r2SCAN meta-GGA gives MoBe12 (space group I4/mmm) a ρ of 3.11 g/cm^3, an atomisation energy per atom of 4.07 eV per atom and a DOS at the Fermi level of 0.12 per eV per atom. In the lab, it shows a density of 3.03 g/cm³ (theoretical density).
r2SCAN+rVV10 predicts that Sb3AsO6 (space group R-3m) has a ρ of 5.31 g/cm^3, a decomposition energy (negative if stable) of 9 meV atom⁻¹ and an atomisation energy per atom of 4.26 eV per atom.
r2SCAN meta-GGA gives NiAs-type ZrTe (space group P63/mmc) a ρ of 7.53 g/cm^3, a decomposition energy (negative if stable) of 82 meV atom⁻¹, an atomisation energy per atom of 4.94 eV per atom and a DOS at the Fermi level of 0.38 per eV per atom.
r2SCAN+rVV10 gives La2Sb (space group I4/mmm) a ρ of 6.81 g/cm^3, a decomposition energy (negative if stable) of -36 meV atom⁻¹, an atomisation energy per atom of 4.84 eV per atom and a DOS at the Fermi level of 0.91 per eV per atom. When it is measured, the density is 6.87 g/cm³ (298 K, X-ray density).
r2SCAN meta-GGA gives NaGaF4 (space group Cmc21) a ρ of 3.68 g/cm^3 and an atomisation energy per atom of 4.21 eV per atom.
r2SCAN meta-GGA predicts that Hg2AuSbF6 (space group R-3) has a ρ of 8.80 g/cm^3, a decomposition energy (negative if stable) of 49 meV atom⁻¹, an atomisation energy per atom of 2.99 eV per atom and a DOS at the Fermi level of 0.07 per eV per atom.
r2SCAN+rVV10 gives hexagonal La2O2S a ρ of 5.78 g/cm^3, a decomposition energy (negative if stable) of -117 meV atom⁻¹ and an atomisation energy per atom of 6.95 eV per atom. Measurements on La2O2S (P-3m1) find a density of 5.87 g/cm³ (293 K).
rev-vdW-DF2 gives SbAsO3 (space group Cc) a ρ of 4.82 g/cm^3 and a decomposition energy (negative if stable) of 11 meV atom⁻¹.
r2SCAN+rVV10 gives Cs3NbS4 (space group I-43m) a ρ of 3.56 g/cm^3, a decomposition energy (negative if stable) of 68 meV atom⁻¹ and an atomisation energy per atom of 4.13 eV per atom.
r2SCAN+rVV10 predicts that TiSiSe4 (space group Cmcm) has a ρ of 4.76 g/cm^3, a decomposition energy (negative if stable) of 173 meV atom⁻¹, an atomisation energy per atom of 4.15 eV per atom and a DOS at the Fermi level of 0.22 per eV per atom.
GGA-PBEsol gives ScBi (space group P63/mmc) a ρ of 7.97 g/cm^3 and a DOS at the Fermi level of 0.23 per eV per atom.
r2SCAN meta-GGA gives Nb2GaSb3 (space group P-4m2) a ρ of 8.40 g/cm^3, a decomposition energy (negative if stable) of 15 meV atom⁻¹, an atomisation energy per atom of 4.21 eV per atom and a DOS at the Fermi level of 0.25 per eV per atom.
r2SCAN meta-GGA predicts that PtBeSi3 (space group P3m1) has a ρ of 5.59 g/cm^3, a decomposition energy (negative if stable) of 168 meV atom⁻¹, an atomisation energy per atom of 4.88 eV per atom and a DOS at the Fermi level of 0.36 per eV per atom.
r2SCAN+rVV10 predicts that CaInN (space group P4/nmm) has a ρ of 5.19 g/cm^3, an atomisation energy per atom of 3.95 eV per atom and a DOS at the Fermi level of 0.12 per eV per atom.
r2SCAN+rVV10 gives AgInGeSe4 (space group I-4) a ρ of 5.31 g/cm^3, a decomposition energy (negative if stable) of 19 meV atom⁻¹ and an atomisation energy per atom of 3.37 eV per atom.
r2SCAN+rVV10 predicts that KNaNb2O6 (space group R3) has a ρ of 4.56 g/cm^3, a decomposition energy (negative if stable) of 16 meV atom⁻¹ and an atomisation energy per atom of 6.06 eV per atom. Measurements on K0.5Na0.5NbO3 (alloy, Amm2) find a density of 4.46 g/cm³ (hot-pressed, dense ceramic).
r2SCAN meta-GGA gives α-cristobalite GeO2 (space group P41212) a ρ of 3.94 g/cm^3, a decomposition energy (negative if stable) of 72 meV atom⁻¹ and an atomisation energy per atom of 4.93 eV per atom. In the lab, GeO2 (amorphous) shows a density of 3.65 g/cm³ (293 K). In the lab, GeO2 (phase not stated) shows a cohesive energy of 5.01 eV per atom (heats of formation).
GGA-PBEsol predicts that VWP2 (space group P63/mmc) has a ρ of 9.08 g/cm^3 and a DOS at the Fermi level of 0.55 per eV per atom.
r2SCAN+rVV10 gives PbCdSe2 (space group R-3m) a ρ of 7.73 g/cm^3, a decomposition energy (negative if stable) of 36 meV atom⁻¹ and an atomisation energy per atom of 3.12 eV per atom.
r2SCAN meta-GGA gives CsRb2SbO3 (space group P213) a ρ of 4.58 g/cm^3 and an atomisation energy per atom of 3.54 eV per atom.
r2SCAN meta-GGA predicts that PbHgMo2S4 (space group P3m1) has a ρ of 6.91 g/cm^3, an atomisation energy per atom of 3.98 eV per atom and a DOS at the Fermi level of 0.158 per eV per atom.
r2SCAN+rVV10 predicts that Tl3AsTe3 (space group P1) has a ρ of 7.50 g/cm^3, a decomposition energy (negative if stable) of 42 meV atom⁻¹ and an atomisation energy per atom of 2.71 eV per atom.
r2SCAN+rVV10 predicts that LaTh2B2C3 (space group Pm) (no spin) has a ρ of 8.15 g/cm^3, an atomisation energy per atom of 7.07 eV per atom and a DOS at the Fermi level of 0.242 per eV per atom.
r2SCAN meta-GGA gives Mg3Pt5 (space group Cmmm) a ρ of 14.11 g/cm^3, a decomposition energy (negative if stable) of 0 meV atom⁻¹ and a DOS at the Fermi level of 0.48 per eV per atom.
r2SCAN meta-GGA predicts that NaZnN (space group P4/nmm) has a ρ of 4.52 g/cm^3 and a decomposition energy (negative if stable) of 62 meV atom⁻¹.
r2SCAN meta-GGA predicts that TaO2 (space group I41/amd) has a ρ of 10.04 g/cm^3, an atomisation energy per atom of 7.32 eV per atom and a DOS at the Fermi level of 0.211 per eV per atom. In the lab, TaO2 (phase not stated) shows a density of 10 g/cm³ (tetragonal).
r2SCAN meta-GGA gives TlBiSe2 (space group R-3m) a ρ of 7.86 g/cm^3, a decomposition energy (negative if stable) of -49 meV atom⁻¹ and an atomisation energy per atom of 2.86 eV per atom.
r2SCAN meta-GGA predicts that ScOs2Si2 (space group I4/mmm) has a ρ of 10.08 g/cm^3, a decomposition energy (negative if stable) of 49 meV atom⁻¹, an atomisation energy per atom of 6.58 eV per atom and a DOS at the Fermi level of 0.57 per eV per atom.
r2SCAN meta-GGA predicts that Y2Ti2O7 (space group P21) has a ρ of 4.98 g/cm^3 and an atomisation energy per atom of 7.06 eV per atom. In the lab, Y2Ti2O7 (Fd-3m) shows a density of 5030 kg/m³.
r2SCAN meta-GGA gives Na2SnO3 (space group C2/m) a ρ of 4.90 g/cm^3 and an atomisation energy per atom of 4.25 eV per atom.
r2SCAN+rVV10 gives Lu2S3 (space group Pnma) a ρ of 7.39 g/cm^3, a decomposition energy (negative if stable) of 27 meV atom⁻¹ and an atomisation energy per atom of 5.99 eV per atom. When Lu2S3 (rhombohedral, R-3c) is measured, the density is 6.26 g/cm³ (298 K).
r2SCAN+rVV10 gives Li2Si5O11 (space group P21/c) a ρ of 2.27 g/cm^3 and an atomisation energy per atom of 6.19 eV per atom.